First-principles data

the reaction BF* + H* → HF* + B* on Ru(0001) by rev-vdW-DF2 (remark: not checked against measurements) => energy change of the surface reaction, each species adsorbed on its own 2.12 eV